First-principles data

crystal; symmetry; case; functional; remark; result
wurtzite AlN; P63mc; Be on Al's site next to Mg on Al's site, charge 0, spin 1, about C1 symmetry; HSE; -; "total net spin on aluminum atoms 0.01 electrons; total net spin on beryllium atoms 0.01 electrons; total net spin on magnesium atoms 0.03 electrons; total net spin on nitrogen atoms 1.95 electrons"
non-crystalline Al2O3 layer over a non-crystalline InGa3Zn2O8 underlayer; -; "O atom (bonded to 2 Al at 1.76 to 1.91 Å and 1 In at 2.11 Å; 0.9 Å into the amorphous Al2O3 from the interface) in a stack"; PBEsol ΔSCF on HSE06 geometries; "atoms' shifts narrowly missed their lab check; one small model of the interface"; "core-level shift (CLS) of O 1s from its mean binding energy at interior sites of the amorphous Al2O3 -0.38 eV; initial-state O 1s core-level shift with respect to the average line position inside the a-Al2O3 0.18 eV; screening contribution to the O 1s binding energy shift relative to the average in the amorphous Al2O3 interior -0.56 eV"
a 4-atom Zn cluster on monolayer MoTe2; -; unreacted with the surface; GGA-PBEsol; the same calculation in r2SCAN+rVV10 missed its lab check; total energy difference, heaped or upright configuration minus flat-lying configuration 0.01 eV
bare GaP(110); -; "etch step *Ga + *PH2 + HBr(g) → *Ga-Br + PH3(g) (HBr turning PH2 into PH3; once the site has reacted with 2 HBr), 1.25 nm² cell"; HSE06-D3(BJ)//r²SCAN+rVV10; not checked against measurements; "E_ads before reaction (negative = bound) -0.60 eV; reaction energy from the separated reactants to the separated products 0.71 eV; best-site net reaction energy including product desorption, relative to the separated reactants -0.78 eV; ΔE_rxn (separated reactants → adsorbed products, before desorption) -0.50 eV"
bare TaC(100); -; etch step HF(g) → F (on 1 Ta) + H (on 1 C) (HF breaking its H-F bond), 1.29 nm² cell; rev-vdW-DF2//r²SCAN+rVV10; not checked against measurements; "E_ads before reaction (negative = bound) -0.43 eV; ΔE_rxn (separated reactants → product) -1.19 eV"
single niobium solute atom on a substitutional site 4.4 Å below the (10-11) surface of ruthenium; -; -; rev-vdW-DF2; -; "signed vertical distance of Nb above the clean slab's top atoms -4.35 Å; deviation of the niobium atom from the regular lattice position 0.03 Å; Nb–Ru nearest-neighbour distance 2.67 Å; atoms-in-molecules (AIM) charge of niobium 1.19 e; maximum host-atom displacement Δr_max 0.06 Å"
interstitial H in amorphous Ga-Zn oxide (Ga:Zn = 1:1); -; 162-atom sample no. 7, Fermi level at the conduction band minimum, against ½H2; HSE; "a learned potential made the glass; the activation energy is too high, to judge by measurements"; formation plus migration energy for long-range diffusion, from the lowest-energy site, charge state +1 0.82 eV
gas-phase reaction Ga(OH)F2 + H2O → Ga(OH)2F + HF; -; -; collision-limit rate theory on r²SCAN-D4//ωB97X-D3(BJ); "the same calculation in ωB97M-V missed its lab check on rates; no saddle was found, and the real rate may be far lower"; "upper limit to log₁₀ k at 100 °C (high-pressure limit, k in cm³ molecule⁻¹ s⁻¹) -13.0; upper limit to log₁₀ k at 200 °C (high-pressure limit, k in cm³ molecule⁻¹ s⁻¹) -12.3; upper limit to log₁₀ k at 300 °C (high-pressure limit, k in cm³ molecule⁻¹ s⁻¹) -11.8; upper limit to log₁₀ k at 400 °C (high-pressure limit, k in cm³ molecule⁻¹ s⁻¹) -11.5"